Simulation summary

Ba4Bi2S (C2/m)
functional: DFT-PBEsol
formation energy per atom: -1.23 eV per atom

rock-salt strontium sulfide, (0 0 1) facet, 12.0 Å film
functional: DFT-r2SCAN
average distance from each atom to its closest neighbor: 2.988 Å
film thickness measured between the outermost atomic centers: 9.073 Å
separation of the closest pair of atoms: 2.964 Å